Crystal; Space group; Method; Formation enthalpy [eV/atom]
Sr2Pt3InSn4; P-4m2; DFT-r2SCAN; -0.75